Computed values

PBEsol gives HgZnSSe (P3m1) (+1% biaxial strain in the (11-20) plane) an E_strain of 1.292 meV atom⁻¹ and an average of the two in-plane principal stresses (tension taken as positive) of 0.942 GPa.
MACE-MPA-0 (machine-learned potential) predicts that monoclinic NaP2BiSe6 (P21, No. 4) ((001)-plane biaxial strain: -0.5%) has an E_strain of 0.108 meV atom⁻¹ and an average of the two in-plane principal stresses (tension taken as positive) of -0.129 GPa.
CHGNet 0.3.0 (machine-learned potential) predicts that a nanosheet of WSeTe (isotropic in-plane strain of -2%) has an E_strain of 8.441 meV atom⁻¹ and a mean normal membrane stress (tension positive) of -1.990 N/m.
MACE-MPA-0+D3(BJ) (machine-learned potential) predicts that tetragonal ZrHfGe2O8 (I-4, No. 82) ((001) in-plane biaxial strain of -3%, no out-of-plane cell relaxation) has an E_strain of 35.08 meV atom⁻¹ and an average of the two in-plane principal stresses (tension taken as positive) of -18.99 GPa.
PBE predicts that a nanosheet of Tl2O (isotropic in-plane strain of -3%) has an E_strain of 9.049 meV atom⁻¹ and a mean normal membrane stress (tension positive) of -1.384 N/m.
MEAM (force field) predicts that monoclinic Al4Ni3 (C2/m, No. 12) (uniaxially strained by +2% along [010]) (remark: doubtful: it relaxed to a cell whose proportions differ from the given one's by over 8%) has an E_strain of 2.130 meV atom⁻¹ and a uniaxial stress σ (positive in tension) of 2.482 GPa.
MACE-MPA-0 (machine-learned potential) predicts that monoclinic W2ZnCdO8 (P2, No. 3) ([001], [010] shear strain component = +4.5%) has an E_strain of 4.496 meV atom⁻¹ and a τ of 2.558 GPa.
rigid-ion Morse (force field) gives CaSrTi2O6 (P4mm) (-1.5% biaxial strain in the (001) plane) (remark: doubtful) an E_strain of 4.886 meV atom⁻¹ and an average of the two in-plane principal stresses (tension taken as positive) of -4.569 GPa.
PBEsol predicts that wurtzite GaSb ((0001) in-plane biaxial strain of +3.6%, no out-of-plane cell relaxation) has an E_strain of 25.25 meV atom⁻¹ and an average of the two in-plane principal stresses (tension taken as positive) of 3.793 GPa.
MACE-MPA-0 (machine-learned potential) predicts that hexagonal WO3 (P6/mmm, No. 191) (uniaxially strained by -0.5% along [11-20]) has an E_strain of 0.381 meV atom⁻¹ and a uniaxial stress σ (positive in tension) of -1.552 GPa.
MACE-MPA-0 (machine-learned potential) gives monoclinic ordered PtSi0.25Ge0.75 (Pm, No. 6) ((010)-plane biaxial strain: -0.5%) an E_strain of 0.410 meV atom⁻¹ and an average of the two in-plane principal stresses (tension taken as positive) of -0.811 GPa.
SevenNet-0 (machine-learned potential) predicts that rock-salt HfC (Fm-3m) (+1% biaxial strain in the (001) plane) has an E_strain of 4.560 meV atom⁻¹ and an average of the two in-plane principal stresses (tension taken as positive) of 5.670 GPa.
SevenNet-0 (machine-learned potential) predicts that tetragonal RuSrBaO4 (I4mm, No. 107) ((001) in-plane biaxial strain of -4.5%, no out-of-plane cell relaxation) has an E_strain of 50.00 meV atom⁻¹ and an average of the two in-plane principal stresses (tension taken as positive) of -14.25 GPa.
PET-MAD-S 1.6 (machine-learned potential) gives monoclinic Sc4N3F3 (C2, No. 5) (uniaxially strained by -1% along [100]) an E_strain of 0.463 meV atom⁻¹ and a uniaxial stress σ (positive in tension) of -1.120 GPa.
PBEsol predicts that rhombohedral KNbO3 (R3m) (+2% uniaxial strain along [11-20], other dimensions held) has an E_strain of 3.221 meV atom⁻¹ and a uniaxial stress σ (positive in tension) of 4.300 GPa.
rigid-ion Morse (force field) predicts that MgZn3O4 (Pm) (+3% shear strain between [100] and [001]) has an E_strain of 1.381 meV atom⁻¹ and a τ of 1.261 GPa.